Computed values

Within DFT-PBE, a neutral Zr antisite on the Si site in beta-ZrSi (28-atom simulation cell) is found to have a mean outward shift of the defect site's first shell of neighbours of 0.091 Å and a largest shift of a host atom of 0.188 Å.

Within DFT-PBE, a neutral N monovacancy in tetragonal N1 Sc1 (I4/mmm) (32-atom simulation cell, -3% equibiaxial strain parallel to (001)) is found to have a mean outward shift of the defect site's first shell of neighbours of 0.062 Å and a largest shift of a host atom of 0.086 Å.